## Al₂SbBr in Cm, monoclinic
PBE+D3(BJ) results
mean first-shell distance ⟨R⟩ for the Al site: 2.649 Å

## AlI in C2/m
rev-vdW-DF2 results
mean first-shell distance ⟨R⟩ for the Al site: 2.787 Å